When a surface Ti atom (bonded to 5 N, and to C of the adsorbate; 0.1 Å below the adsorbate-free surface's top heavy atom) beside reacted SiMe3Cl (split into C3H9Si (on N and Ti) and Cl (on Ti)) on clean TiN(100) (surface coverage 0.86 nm⁻²) is calculated with PBEsol ΔSCF on r2SCAN+rVV10 geometries (remark: its lab check passed, but had no case like this; its calibration, in a metal, may not carry over; other products may be lower), the core-level Ti 2p3/2 binding energy (from the Fermi level, calibrated to one measured line) is 454.72 eV.